DFT results

* Ru4ZnSi3 in P4/mmm: r2SCAN meta-GGA occupation n_4d per Ru atom 7.6, centre of gravity of the occupied Ru 4d states with respect to the Fermi energy -2.71 eV, occupation n_3d per Zn atom 9.9, centre of gravity of the occupied Zn 3d states with respect to the Fermi energy -7.38 eV, occupation n_3p per Si atom 2.6, centre of gravity of the occupied Si 3p states with respect to the Fermi energy -4.85 eV